At the DFT (PBE) level, ordered Sn0.25Si0.75O2 (Immm) (remark: doubtful: the cell and its end members may not have kept one structure) shows a mixing enthalpy with respect to P42/mnm SnO2 and P42/mnm SiO2 of 125.6 meV per atom.
According to SCAN, ordered Sn0.5Si0.5O2 (I41md) (remark: doubtful: the cell and its end members may not have kept one structure) has a mixing enthalpy with respect to P42/mnm SnO2 and P42/mnm SiO2 of 143.6 meV per atom.